First-principles data

- gas-phase reaction Hf(CH3)2Cp2 + SiF(OSiH3)3 → Hf(CH3)Cp2F + Si(CH3)(OSiH3)3, second reactant: a molecular model of a fluoride; surface modeled: silica: r2SCAN-D4//ωB97X-D3(BJ) (remark: not checked against measurements) enthalpy of reaction at 298 K -76.6 kJ mol⁻¹
- a 6-atom Rh cluster on bare α-MoO3(010), lowest form found, unreacted with the surface: DFT-PBEsol (remark: the same calculation in r2SCAN+rVV10 missed its lab check; an atom lies within the surface) detachment energy of one atom to an isolated adatom 0.29 eV
- cubic BP, As atom occupying a B lattice site (AsB), neutral, 1e20 defects/cm³, 300 K, relaxation-time approximation: r2SCAN + T-matrix and Boltzmann transport (remark: this method missed its lab check; rough, as its electronic state depends on the k-points) frequency below which phonons carry 50% of the heat 4.9 THz, phonon mean free path Λ corresponding to a normalized cumulative thermal conductivity of 50% 120 nm
- wurtzite GaN with Gd on 8.33% of the cation sites, (0001) film at +2% biaxial strain, one quasi-random Ga44Gd4N48 cell, single domain: r2SCAN+rVV10 (remark: this method missed its lab check) effective thin-film piezoelectric coefficient d$_{33}$,f (substrate-clamped, along the surface normal) 4.36 pm/V
- bare monoclinic-phase ZrO$_2$ ($\bar{1}$11) substrate, surface O atom (bonded to N of the adsorbate; 2.7 Å above the adsorbate-free surface's top heavy atom) beside reacted NF3 (split into NO (with O from the slab, with no bond to the surface) and 3 × F (on Zr)), coverage 0.75 per nm²: r2SCAN ΔSCF on r2SCAN+rVV10 geometries (remark: its lab check passed, but had no case like this; other products may be lower; functionals disagree widely) initial-state component of the O 1s binding energy shift with respect to the substrate line 6.74 eV
- CsRh$_2$As$_2$ (space group I4/mmm, No. 139), r2SCAN structure: DFT-r2SCAN average Fermi velocity 5.98 ×10⁵ m/s
- the gas-phase reaction Si(CH3)3(OCH3) + cyclo[CH2SiH2CH2SiH2] → Si(CH3)3(CH2SiH2CH2SiH2OCH3), second reactant: a molecular model of a carbosilane ring of two Si; surface modeled: a low-k organosilicate: ωB97M-V//ωB97X-D3(BJ) (remark: not checked against measurements) Δ‡H at 298 K (singlet PES, referenced to separated reactants) 155.3 kJ mol⁻¹
- SiCH₃ adsorbate on Co(0001): RPBE//rev-vdW-DF2 (remark: the same calculation in rev-vdW-DF2 missed its lab check) ΔE$_f$ (vs. CH$_4$(g), SiH$_4$(g), H$_2$(g)) -0.31 eV
- a-SiCN:H with 39 at.% H (modeled as Si$_{36}$N$_{22}$C$_{28}$H$_{54}$), reaction Si-H + CH3OH → Si-OCH3 + H2 of one molecule with one Si-H bond, at one 1.5 Å bond picked as typical, with the attacked Si bonded to 1 H, 1 N and 2 C, and the leaving H to 1 Si: rev-vdW-DF2 on r2SCAN+rVV10 geometries (remark: barely checked against measurements; the glass is a bond-switching model; probably about 0.2 eV too low, to judge by coupled cluster on molecules) E$_{TS}$ (vs. free gas + empty glass) 1.43 eV, ΔE‡ relative to the molecule's lowest minimum beside the bond 2.02 eV
- amorphous Al2O3 with 7.2 F per nm², surface Al atom (bonded to F and 4 O, and to N of the adsorbate; 1.7 Å below the adsorbate-free surface's top heavy atom) beside intact adsorbed HNMe2, coverage 0.90 per nm²: HSE06 ΔSCF on r2SCAN+rVV10 geometries (remark: its lab check passed, but had no case like this; one small patch, and a learned potential made the glass; the surface is metastable, as it has a lower form) Al 2p3/2 binding energy shift relative to the substrate peak 0.38 eV
- Si$_{0.5}$Ge$_{0.5}$(100)-(2×1) with one Cl per dimer atom, etch step (*Si)2GeCl2 + HCl(g) → (*Si)GeCl3 + *SiH (HCl breaking the Ge-Si back bond; once the site has reacted with 1 Cl2), at a site where one Ge atom starts bonded to Cl at 2.14, Cl at 2.24, Si at 2.37, Si at 2.46 Å, 1.22 nm² cell: r2SCAN+rVV10 (remark: includes the strain of a crowded layer; one random arrangement of the alloy) Ge-Cl separation at the saddle point (bond formed in the reaction) 2.54 Å, Si-H separation at the saddle point (bond formed in the reaction) 2.77 Å, chlorine-hydrogen distance in the transition-state geometry, for the bond that breaks 1.31 Å, germanium-silicon distance in the transition-state geometry, for the bond that breaks 3.91 Å, lower bound on the barrier's imaginary frequency along the reaction coordinate at the transition state 294 cm⁻¹
- Ge-doped rutile TiO$_2$ (1 Ge replacing Ti in 8 formula units), (101) film clamped to the lattice of RuO2, space group P-1, the ideal rutile cell's axes, single domain at 0 K and fixed strain: DFT (LDA) (remark: the same calculation in r2SCAN+rVV10 missed its lab check; undoped rutile TiO2 comes out much too soft) Tr(ε$_{static}$)/3 130, static k value in the film thickness direction 146, total (electronic + ionic) dielectric constant along a 146, static dielectric constant along b 111, static permittivity ε$_c$ 133